Calculated properties

* B at the Σ19 (331)[1-10] symmetric tilt grain boundary in fcc Cu, most stable interstitial site, one solute atom per 1.11 nm²: r²SCAN (remark: this method missed its lab check) segregation energy relative to an interstitial site in bulk Cu (negative = favorable segregation) -1.63 eV
* interfacial B in the Cu(111)/Ti-TiN(111) coincidence interface (Ti-terminated TiN), 1 solute per 0.66 nm², 4:3 surface unit cell match, twist angle 30°, TiN strain -2.4% and -2.4%: RPBE (remark: not checked against measurements; an idealized interface, with no sites tried inside the TiN) solute binding energy at the most stable site relative to an interstitial site in bulk Cu, negative if bound -1.25 eV